DFT results

## V_Ge near the SiO2/Ge(001) interface, depth 2.0 Å in Ge (interface 1), site coordinated by 4 Ge
HISS results
remark: one site in one model; one charge is only metastable; not converged with the cell's size; the same calculation in HSE06 missed its lab check
E(-2/-3) − EV, with EV of Ge: 1.24 eV
E(-3/-4) − EV, with EV of Ge: 1.55 eV

## NiCl2(10-14), ligand transfer Cl* + Sn(acac)2 → acac* + SnCl(acac), which hands acac to a top Ni atom (originally bonded to 5 Cl), 1.44 nm² cell
HSE06-D3(BJ)//r2SCAN+rVV10 results
remark: r2SCAN+rVV10 missed its lab check on barriers; a higher saddle may lie on the way; a lower path may exist; crowded by its periodic images; no saddle was found; the barrier may be largely the molecule's release from another site
overall activation barrier including product desorption (maximum energy increase from any state to a subsequent one): 1.25 eV

## amorphous indium gallium zinc oxide with an atomic ratio of In:Ga:Zn = 1:3:6, O atom (of those within 4 Å) whose 1s level changes most at an O vacancy (charge 0)
r2SCAN with half a core hole results
remark: such values missed their lab check; a learned potential made the glass; some sites may ionize in a larger cell; some sites include a lasting rearrangement of the glass
mean O K-edge absorption onset over 33 sites (cross-section threshold 0.25 Mb, 1 eV broadening, calibrated to the measured ZnO peak): 531.75 eV
minimum O K-edge absorption onset over 33 sites (cross-section threshold 0.25 Mb, 1 eV broadening, calibrated to the measured ZnO peak): 530.51 eV
max E_onset of the O K edge (33 sites, σ_abs = 0.25 Mb, broadening 1 eV, aligned to exp. ZnO peak): 533.02 eV
1σ dispersion in the onset position of the oxygen K absorption edge over 33 sites: 0.60 eV
mean E_onset at the O K edge (3 sites bonded to 1 Ga + 2 Zn, threshold 0.25 Mb, broadening 1 eV, calibrated to expt. ZnO peak): 532.05 eV

## α-Al2O3 with a hydroxylated (0001) facet carrying terminal OH at 5.1 nm⁻² and bridged OH at 5.1 nm⁻², surface Al atom (bonded to 3 O, and to Cl of the adsorbate; 1.7 Å below the adsorbate-free surface's top heavy atom) beside reacted SiMe3Cl (split into C3H9Si (on O) and Cl (on Al)), coverage 0.73 × 10¹⁴ cm⁻²
HSE06 ΔSCF on r2SCAN+rVV10 geometries results
remark: its lab check passed, but had no case like this; its calibration, in a metal, may not carry over; other products may be lower
Al 2p3/2 core-level binding energy (CLBE, from the surface's pre-adsorption vacuum level, aligned to one measured peak): 80.09 eV